{"compound": "PtPb", "space_group": "P63/mmc", "method": "WC", "density of electronic states g(E) within roughly 0.2 eV on either side of the Fermi level [states/eV per atom]": 0.526}
{"compound": "MgZnO2", "space_group": "P4/mmm", "method": "PBE", "static εr": 17.7}
{"compound": "MgCdCu4O6", "space_group": "Cm", "method": "CHGNet 0.3.0 (machine-learned potential)", "remark": "without LO-TO splitting", "highest-frequency Γ mode without LO–TO splitting [cm^-1]": 437}
{"compound": "PdPtNi", "space_group": "P3m1", "system": "on the lattice of CoPtNi", "method": "PBEsol", "calculated band gap Eg [eV]": 0.00}
{"compound": "La4MnFe3Si4", "space_group": "P-4m2", "system": "+4.5% biaxial strain in the (110) plane", "method": "PBEsol", "density of electronic states g(E) within roughly 0.4 eV on either side of the Fermi level [states/eV per atom]": 0.976, "electron spin polarization in an energy window around EF [%]": -16.36, "maximum atom-resolved spin moment [μ_B]": 1.319, "E_strain [meV atom⁻¹]": 32.44, "average in-plane stress (σxx + σyy)/2 (tensile > 0) [GPa]": 5.449}
{"compound": "Al2Mn", "space_group": "Fm-3m", "method": "PBEsol", "magnetic moment per atom [μB per atom]": 0.90}
{"compound": "InAlN2", "space_group": "P4/mmm", "method": "r²SCAN", "bulk modulus [GPa]": 221}
{"compound": "Cs2LiGaH4F2", "space_group": "C2/m", "system": "uniaxial [001] strain of -2%", "method": "GLLB-SC", "directionally averaged hole effective mass (harmonic mean) [m₀]": 1.269}
{"compound": "CaTiMoO6", "space_group": "P312", "method": "PBE", "remark": "doubtful: it includes the strain energy of another functional's geometry", "ΔHf [eV atom⁻¹]": -2.63}
{"compound": "CdHgSTe", "space_group": "R3m", "method": "Stillinger-Weber (force field)", "volume per atom [Å³/atom]": 29.1}
{"compound": "Cs2FCl", "space_group": "R-3m", "system": "+2.4% biaxial strain in (0001), no Poisson relaxation", "method": "SevenNet-0 (machine-learned potential)", "E_strain [meV atom⁻¹]": 4.926, "average in-plane stress (σxx + σyy)/2 (tensile > 0) [GPa]": 0.882}
{"compound": "TiSiO4", "space_group": "F-43m", "method": "revPBE", "effective mass of electrons [m₀]": 3.68}
{"compound": "beta-LiAl", "system": "(111)-plane biaxial strain: -1%", "method": "PBEsol", "lattice constant a [angstrom]": 6.284, "ρ_calc [g cm⁻³]": 1.816, "avg. NN distance rNN [angstrom]": 2.712, "minimum first-shell distance around Al [angstrom]": 2.714, "longest Al–X distance (X = first-shell neighbor) [angstrom]": 2.742, "εzz (z normal to the (111) plane) [%]": 0.280, "expt.": "unstrained LiAl (δ, cubic, Fd-3m): density 1.725 g/cm³; unstrained LiAl (δ, cubic, Fd-3m): a = 6.37 Å"}
{"compound": "ScPb2BiO6", "space_group": "Amm2", "method": "r²SCAN", "ΔHf [eV atom⁻¹]": -1.78}
{"compound": "Hg2Zn2S3Te", "space_group": "P3m1", "method": "r²SCAN", "volume per atom [Å³/atom]": 24.8}
{"compound": "WVO4", "space_group": "Pna2_1", "method": "PBE+U", "magnetic moment per atom [μB per atom]": 0.50}